First-principles data

| Compound | Space group | Functional | Theoretical onset–gap separation (E$_{onset}$ − E$_{gap}$) [eV] | Photon energy at which the direct absorption coefficient reaches 10 μm⁻¹ [eV] | α$_{dir}$(589 nm) [per μm] | Ideal solar cell efficiency for a 0.5 μm thick absorber with direct absorption only [%] |
|---|---|---|---|---|---|---|
| zuktamrurite (iron diphosphide) | - | r²SCAN shifted to the HSE06 gap | 0.49 | 2.54 | 2.7 | 15.2 |
| YAuSnTe$_3$ | P2$_1$/m, #11 | r²SCAN+rVV10 shifted to the HSE06 gap | 0.25 | 1.80 | 20 | 23.5 |
| RbAg$_2$InBr$_6$ | R3, #146 | r²SCAN+rVV10 shifted to the HSE06 gap | 0.62 | 3.68 | 0.00 | 6.3 |
| CaCeN$_2$ | R$\bar{3}$m, #166 | r²SCAN shifted to the HSE06 gap | 0.00 | 2.62 | 0.00 | 13.1 |